Simulation summary

DFT (r2SCAN) predicts that Ba3PdCu (P21/m) has an electric field gradient V_zz at Pd of -4.75 ×10²¹ V/m², an asymmetry parameter of the electric field gradient at Pd of 0.61, a modulus of the palladium nuclear quadrupole coupling e²Qq/h of 75.8 MHz, a highest nuclear quadrupole resonance frequency of palladium of 21.4 MHz, an electric field gradient V_zz at Cu of 4.37 ×10²¹ V/m² and an asymmetry parameter of the electric field gradient at Cu of 0.86. DFT (r2SCAN) predicts that CaBiO3 (R-3) has a bismuth 6s occupation number per atom of 1.5, a band center ε_6s − E_F of occupied Bi states of -9.20 eV, a bismuth 6p occupation number per atom of 1.2, a band center ε_6p − E_F of occupied Bi states of -4.85 eV, an oxygen 2p occupation number per atom of 5.1 and a band center ε_2p − E_F of occupied O states of -3.21 eV. r2SCAN+U+rVV10 shifted to the HSE06 gap gives MnCl2 (P-3m1) a n(0) of 1.82, an ε_inf of 3.31, a refractive index at 589 nm of 1.85, a Δn(λ → ∞) of 0.047, a birefringence (λ = 589 nm) of 0.051 and a ν_d of 41. In the lab, MnCl2 (scacchite, R-3m) shows a refractive index of 1.708 (at 589 nm, in the basal plane). DFT (r2SCAN) gives TaNiCu2 (Pmmn, #59) an interband ε_2 averaged over 800–2500 nm of 27. DFT (r2SCAN) predicts that Ruddlesden–Popper Li2SrNb2O7 (Cmcm, #63) has an electron effective mass along c of 0.33 m_e and an electron effective mass along the b axis of 0.35 m_e. DFT (r2SCAN) predicts that Na3Np2NbN6 (P-1, #2) has a net magnetic moment μ of 0.00 μB per atom. DFT (r2SCAN) predicts that LiLa2CuO2S2 (P-4m2, #115) has an ab-plane effective electron mass of 0.52 m_e and an electron effective mass along c of 14 m_e. r2SCAN+rVV10 gives CsNbBr3Cl3 (R3m, #160) an energy spacing of the two uppermost valence bands of 0.08 eV. DFT (r2SCAN) predicts that SrSc2Pd9 (R-3m, #166) has a ΔH_f of -0.58 eV atom⁻¹. DFT (r2SCAN) predicts that MoNi4Ru (Cmcm) has a molybdenum 4d occupation number per atom of 5.3, a band center ε_4d − E_F of occupied Mo states of -3.43 eV, a nickel 3d occupation number per atom of 8.8, a band center ε_3d − E_F of occupied Ni states of -2.19 eV, a ruthenium 4d occupation number per atom of 7.3 and a band center ε_4d − E_F of occupied Ru states of -3.39 eV. r2SCAN+U gives FeAlO4 (I4_1md, #109) a largest spin magnetic moment in an atom-centered sphere of 2.73 Bohr magnetons and a stabilization energy of the best altermagnetic state over the best competing magnetic state of -6.4 meV per magnetic atom. DFT (r2SCAN) gives the 99Ru Mössbauer effect in FeRu4ZnGa2 (P4/mmm, #123) a Ru Mössbauer isomer shift with respect to ruthenium metal of -0.46 mm/s. DFT (r2SCAN) predicts that NiMnN2 (I-42d, #122) has a theoretical VBM–CBM gap of 0.00 eV. DFT (r2SCAN) predicts that RaPd(SeO3)2 (C2/c, #15) has a palladium 4d occupation number per atom of 8.6, a Pd 4d-band center vs. VBM (occupied states) of -1.71 eV, a selenium 4p occupation number per atom of 2.1, a Se 4p-band center vs. VBM (occupied states) of -5.63 eV, an oxygen 2p occupation number per atom of 4.9 and an O 2p-band center vs. VBM (occupied states) of -3.63 eV. DFT (r2SCAN) predicts that Ti2GeO6 (Ibam, #72) has a band gap pressure coefficient of 174 meV/GPa, a theoretical hydrostatic deformation potential of the gap (dE_g/dlnV) of -1.01 eV, a theoretical volume deformation potential of the minimum direct band gap of -1.30 eV and a modulus of hydrostatic compression of 5.8 GPa. r2SCAN+rVV10 predicts that C17H15NO (P-1, #2) has a modulus of the nitrogen nuclear quadrupole coupling e²Qq/h of 2.74 MHz and a highest nuclear quadrupole resonance frequency of nitrogen of 2.32 MHz.